Computed values

Calculations on monolayer SnS2 on a polar monolayer of α-In2Se3-type In2Te3 (2×2 on √3×√3 cells, rotated by 30°, the polar layer strained to fit) with r²SCAN+rVV10 (remark: not checked against measurements) yield a biaxial strain of the α-In2Se3-type In2Te3 layer of -2.39 %, a magnitude of the electrostatic potential step across a lone α-In2Se3-type In2Te3 layer on this lattice of 1.033 V and a biaxial strain of the SnS2 layer of 0.00 %.
With transition-state theory on r²SCAN+rVV10, we obtain for the reaction Si-O + CH3OH → Si-OCH3 + H-O of one molecule with one Si-O bond in organosilicate glass (SiCOH) with CH2 as a quarter of its bridges (modelled as Si32C16O48H32) (at one 1.64 Å bond picked for a low product, with the attacked Si bonded to 3 O and 1 C, and the leaving O to 2 Si at an angle of 135° to the bond) (remark: not checked against measurements; the glass is a bond-switching model; no tunnelling or back reaction) a log10 of the prefactor in s⁻¹ (including the zero-point term, 900 °C) of 12.7.
With DD-r²SCAN, we obtain for the (Sb_Si–Pt_Si) defect complex in diamond cubic Si [Fd-3m] (μ_tot(q = 0) = 1 μB, μ_tot(q = -1) = 0 μB) (remark: the spin is unsure) a mass-weighted displacement ΔQ between the charge states (0/-1) of 4.90 amu^½ Å and a largest displacement of an atom between the charge states (0/-1) of 0.29 Å.
With collision-limit rate theory on CCSD(T)//ωB97X-D3(BJ), we obtain for the bimolecular gas-phase exchange TiH2F2 + BH3 → TiH3F + BH2F (remark: not checked against measurements; no saddle was found, and the real rate may be far lower; the pair may be trapped as a complex) a log10 of an upper bound on the rate constant in cm³ molecule⁻¹ s⁻¹ (100 °C, high-pressure limit) of -21.1, a log10 of an upper bound on the rate constant in cm³ molecule⁻¹ s⁻¹ (200 °C, high-pressure limit) of -18.4, a log10 of an upper bound on the rate constant in cm³ molecule⁻¹ s⁻¹ (300 °C, high-pressure limit) of -16.7 and a log10 of an upper bound on the rate constant in cm³ molecule⁻¹ s⁻¹ (400 °C, high-pressure limit) of -15.5.
Calculations on the (Ga_Zr–Ga_Zr) defect complex in monoclinic ZrO2 (charge -1, spin 1/2, about C1 symmetry, nucleus: O with 4 Zr at 2.15 to 2.29 Å, 2.85 Å from the atom with the most spin) with hybrid DFT (HSE06) (remark: this charge is never the stable one) yield an isotropic ¹⁷O hyperfine coupling a of -3.37 MHz, an axial ¹⁷O hyperfine coupling b (A∥ = a + 2b) of -2.86 MHz, a quadrupole coupling eQVzz/h of ¹⁷O of 0.67 MHz, a field-gradient asymmetry η of 0.85, a net spin on the atom (in its Voronoi cell) of 0.014 electrons and a net s spin on the atom (in its PAW sphere) of 0.001 electrons.
Calculations on the aqueous cleavage of the Si-H bond of Si(GeH3)3-H (a cluster model of SiGe) by NH2O⁻ (3 further explicit waters, etchant at 1 mol/L, associative path) with B3LYP-D4/C-PCM (remark: this method missed its lab check) yield a Gibbs energy rise at 25 °C (between the two points that set ωB97M-V's barrier) of 85.7 kJ/mol.
With DFT (PBEsol), we obtain for HfO2:(Mg,W) in the polar Pca2₁ phase, on 6.25% and 6.25% of cation sites respectively (at zero stress, single quasirandom Hf28Mg2W2O64 supercell without domain walls, tensor axes: 1 long axis, 3 along P (P = 0 in fluorite)) (remark: not checked against measurements) a piezoelectric constant d33 of -2.0 pm/V, a piezoelectric constant d31 of -4.6 pm/V, a piezoelectric constant d32 of -1.5 pm/V, a piezoelectric constant d15 of -3.7 pm/V, a piezoelectric constant d24 of 8.0 pm/V and a piezoelectric constant d33,f of a clamped film (along c) of -3.78 pm/V.
With r²SCAN ΔSCF on r²SCAN+rVV10 geometries, we obtain for an O atom (bonded to O, and to Ge of the surface; one of 2 alike) of intact adsorbed O2 on bare (100)-oriented germanium surface with asymmetric dimers in a primitive (2×2) pattern (surface coverage 0.78 nm⁻²) (remark: at best metastable, as a reacted form is lower; less sure, as electrons probably drifted into a level that the hole pulls down) a core-level O 1s binding energy (from the vacuum level of the adsorbate-free surface, calibrated to one measured line) of 535.71 eV.